Calculated properties

Calculations on Sr on Hf's site next to interstitial H in monoclinic HfO2 (space group P21/c) (charge 0, spin 1/2, about C1 symmetry, nucleus: Hf with 7 O at 2.04 to 2.23 Å, 3.06 Å from the atom with the most spin) with DD-PBE0 on HSE06 geometries (remark: this charge is never the stable one; the isotropic part lacks core polarization) yield an isotropic ¹⁷⁷Hf hyperfine coupling a of -6.80 MHz and an axial ¹⁷⁷Hf hyperfine coupling b (A∥ = a + 2b) of -0.30 MHz.